Simulation summary

| Compound | Symmetry | Functional | Remark | Enthalpy of formation [eV per atom] |
|---|---|---|---|---|
| ZrW2MoC4 | No. 12 | r2SCAN meta-GGA | - | -0.18 |
| NbSnS3Se | Pm | r2SCAN+rVV10 | - | -0.80 |
| Ti2VS3Se3 | No. 8 | rev-vdW-DF2 | - | -1.05 |
| ScNiZnAl | F-43m | DFT-LDA | - | -0.53 |
| Hf2MnPt9 | P4/mmm | AM05 | doubtful: it includes the strain energy of another functional's geometry | -0.84 |
| Ag2HgSiO4 | No. 82 | MACE-MPA-0 (machine-learned potential) | - | -1.20 |
| Rb3SbF6 | No. 146 | HSE06 hybrid DFT | - | -2.68 |
| Na2H4GaO4Cl | No. 129 | MACE-MPA-0+D3(BJ) (machine-learned potential) | - | -1.65 |